{"compound": "GaSe(0001) [P6_3/mmc] with a Ti2AlC(0001) overlayer", "method": "r²SCAN+rVV10 with HSE06 band edges", "remark": "this method failed a lab check: a barrier's change between two metals on one substrate", "n-type Schottky barrier [eV]": 1.32, "p-type Schottky barrier [eV]": 0.48}
{"compound": "ZrSe3(001) with a ZrSi2(021) overlayer", "method": "r²SCAN+rVV10 with HSE06 band edges", "remark": "this method failed a lab check: a barrier's change between two metals on one substrate", "n-type Schottky barrier [eV]": 0.09, "p-type Schottky barrier [eV]": 0.86}